{"formula": "SrFe4O7", "sg": "P63/m, No. 176", "xc": "r2SCAN+U", "calculated density [g/cm^3]": 4.53, "decomposition energy (negative if stable) [meV atom⁻¹]": 11}
{"formula": "LiMg2BiTe", "sg": "R3m, No. 160", "xc": "r2SCAN+rVV10", "calculated density [g/cm^3]": 4.50, "decomposition energy (negative if stable) [meV atom⁻¹]": 25, "cohesive energy Ec [eV/atom]": 2.76}
{"formula": "Mn17Co10SnSi8", "sg": "I4/mmm, No. 139", "xc": "r2SCAN meta-GGA", "calculated density [g/cm^3]": 7.47, "decomposition energy (negative if stable) [meV atom⁻¹]": 60, "cohesive energy Ec [eV/atom]": 4.28, "electronic density of states at the Fermi level N(EF) [per eV per atom]": 0.32}
{"formula": "YAlMoN4", "sg": "Cmcm, No. 63", "xc": "r2SCAN meta-GGA", "calculated density [g/cm^3]": 4.77, "cohesive energy Ec [eV/atom]": 5.71}
{"formula": "CsCuPoTe2Se", "sg": "P212121, No. 19", "xc": "r2SCAN+rVV10", "calculated density [g/cm^3]": 6.09, "cohesive energy Ec [eV/atom]": 2.96}
{"formula": "BiSb2S5", "sg": "C2/m, No. 12", "xc": "r2SCAN+rVV10", "calculated density [g/cm^3]": 4.99, "decomposition energy (negative if stable) [meV atom⁻¹]": 58, "cohesive energy Ec [eV/atom]": 3.22}
{"formula": "Mo2Fe2SiAs", "sg": "Pmc21, No. 26", "xc": "r2SCAN meta-GGA", "calculated density [g/cm^3]": 8.32, "decomposition energy (negative if stable) [meV atom⁻¹]": 129, "cohesive energy Ec [eV/atom]": 4.84, "electronic density of states at the Fermi level N(EF) [per eV per atom]": 0.50}
{"formula": "In27As24S4", "sg": "R3, No. 146", "xc": "r2SCAN+rVV10", "calculated density [g/cm^3]": 5.37, "decomposition energy (negative if stable) [meV atom⁻¹]": 17, "cohesive energy Ec [eV/atom]": 3.25, "electronic density of states at the Fermi level N(EF) [per eV per atom]": 0.10}
{"formula": "BaTe2O7", "sg": "P2/c, No. 13", "xc": "r2SCAN meta-GGA", "calculated density [g/cm^3]": 5.81, "decomposition energy (negative if stable) [meV atom⁻¹]": -12, "cohesive energy Ec [eV/atom]": 4.20}
{"formula": "ScTi4P5", "sg": "R-3m, No. 166", "xc": "r2SCAN+rVV10", "calculated density [g/cm^3]": 4.07, "decomposition energy (negative if stable) [meV atom⁻¹]": 25, "cohesive energy Ec [eV/atom]": 5.54, "electronic density of states at the Fermi level N(EF) [per eV per atom]": 0.49}
{"formula": "CuSc2O4", "sg": "P21/c, No. 14", "xc": "r2SCAN meta-GGA", "calculated density [g/cm^3]": 4.50, "decomposition energy (negative if stable) [meV atom⁻¹]": 63, "cohesive energy Ec [eV/atom]": 6.24}
{"formula": "Al4As2Se3", "sg": "Pnma, No. 62", "xc": "r2SCAN+rVV10", "calculated density [g/cm^3]": 3.94, "decomposition energy (negative if stable) [meV atom⁻¹]": 35, "cohesive energy Ec [eV/atom]": 4.03}
{"formula": "PtSiSb2", "sg": "C2/c, No. 15", "xc": "r2SCAN+rVV10", "calculated density [g/cm^3]": 8.81, "decomposition energy (negative if stable) [meV atom⁻¹]": 24, "cohesive energy Ec [eV/atom]": 4.51, "electronic density of states at the Fermi level N(EF) [per eV per atom]": 0.04}
{"formula": "paramelaconite (Cu4O3)", "experiment": "density 6.04 g/cm³ (paramelaconite, tetragonal)", "xc": "r2SCAN meta-GGA", "calculated density [g/cm^3]": 6.06, "cohesive energy Ec [eV/atom]": 4.09}
{"formula": "NbCrCo2", "sg": "Cmcm", "case": "no spin", "xc": "r2SCAN meta-GGA", "calculated density [g/cm^3]": 8.90, "cohesive energy Ec [eV/atom]": 4.60, "electronic density of states at the Fermi level N(EF) [per eV per atom]": 1.375}
{"formula": "L12 Mn3Sb", "xc": "r2SCAN meta-GGA", "calculated density [g/cm^3]": 7.31, "decomposition energy (negative if stable) [meV atom⁻¹]": 57, "cohesive energy Ec [eV/atom]": 3.13, "electronic density of states at the Fermi level N(EF) [per eV per atom]": 0.75}